{"compound": "palladium diantimonide (PdSb2)", "space_group": "No. 58", "system": "uniaxial [010] strain of -1.2%", "method": "PET-OMAD-S (machine-learned potential)", "E_strain [meV/atom]": 1.234, "longitudinal stress in uniaxial tension (+) or compression (−) [GPa]": -1.384}